Calculated properties

| compound | case | functional | E_f [eV per atom] |
|---|---|---|---|
| 1T-TiSe2 | ultrathin sheet, 1L nanosheet | LDA | -1.1 |